crystal	symmetry	experiment	theory	result
SrCaHf2O6	P4/mmm	-	SevenNet-0+D3(BJ) (machine-learned potential)	G_VRH 88.82 GPa; isotropic Young's modulus in the Voigt–Reuss–Hill (VRH) scheme 226.9 GPa; elastic stiffness constant C11 352.9 GPa; elastic stiffness constant C12 81.04 GPa; elastic stiffness constant C13 77.60 GPa; elastic stiffness constant C33 348.3 GPa
CrWTa2N2	No. 99	-	PET-OMat-S (machine-learned potential)	G_VRH 160.6 GPa; isotropic Young's modulus in the Voigt–Reuss–Hill (VRH) scheme 410.6 GPa; elastic stiffness constant C11 527.1 GPa; elastic stiffness constant C12 266.5 GPa; elastic stiffness constant C13 175.0 GPa; elastic stiffness constant C33 502.8 GPa
Ni5Pd	No. 187	-	SevenNet-l3i5 (machine-learned potential)	G_VRH 67.52 GPa; isotropic Young's modulus in the Voigt–Reuss–Hill (VRH) scheme 183.9 GPa; elastic stiffness constant C11 316.4 GPa; elastic stiffness constant C12 194.9 GPa; elastic stiffness constant C13 150.8 GPa; elastic stiffness constant C33 369.5 GPa
PdSi (palladium monosilicide)	No. 198	-	PET-OMat-S (machine-learned potential)	G_VRH 15.25 GPa; isotropic Young's modulus in the Voigt–Reuss–Hill (VRH) scheme 44.12 GPa; elastic stiffness constant C11 150.3 GPa; elastic stiffness constant C12 132.3 GPa; elastic stiffness constant C44 21.69 GPa
SrPbSb4O12	No. 162	-	SevenNet-l3i5 (machine-learned potential)	G_VRH 42.63 GPa; isotropic Young's modulus in the Voigt–Reuss–Hill (VRH) scheme 110.5 GPa; elastic stiffness constant C11 204.3 GPa; elastic stiffness constant C12 97.08 GPa; elastic stiffness constant C13 47.58 GPa; elastic stiffness constant C33 98.67 GPa
Cs4HfSnCl12	R-3m	-	PET-OMat-S (machine-learned potential)	G_VRH 4.17 GPa; isotropic Young's modulus in the Voigt–Reuss–Hill (VRH) scheme 10.83 GPa; elastic stiffness constant C11 14.99 GPa; elastic stiffness constant C12 6.29 GPa; elastic stiffness constant C13 5.76 GPa; elastic stiffness constant C33 15.31 GPa
inverse spinel Mg2SnO4	Imma	Mg2SnO4 (spinel, Fd-3m): longitudinal speed of sound 6.83 km/s (polycrystal), transverse speed of sound 3.91 km/s (polycrystal)	PET-OMat-S (machine-learned potential)	G_VRH 67.68 GPa; isotropic Young's modulus in the Voigt–Reuss–Hill (VRH) scheme 173.0 GPa; Poisson's ratio νH in the Hill approximation 0.278; longitudinal sound speed in the polycrystalline material 6.933 km s⁻¹; polycrystalline shear wave velocity 3.844 km s⁻¹; elastic-constant Debye temperature TD 557.1 K
Al2NP	P3m1	-	DFT (PBE)	G_VRH 56.18 GPa; isotropic Young's modulus in the Voigt–Reuss–Hill (VRH) scheme 144.2 GPa; elastic stiffness constant C11 177.9 GPa; elastic stiffness constant C12 77.59 GPa; elastic stiffness constant C13 62.07 GPa; elastic stiffness constant C33 247.2 GPa